DFT results

Compound  Space group  Case  Method  Result
Mg4CuO5  I4/mmm  +2% (001) biaxial strain  DFT (PBEsol)  density of electronic states g(E) within roughly 0.2 eV on either side of the Fermi level 0.319 states/eV per atom; strain energy E_s 6.263 meV atom⁻¹; average in-plane normal stress (+ tensile, − compressive) 5.431 GPa
TiTaSi2  Pmmm  -  SCAN  formation enthalpy -0.37 eV atom⁻¹